According to r2SCAN+U, Cs3Cr2F12 (R3m) has a density of 3.53 g/cm³, an energy above competing phases of 16 meV/atom and a states at Fermi level of 0.52 per eV per atom.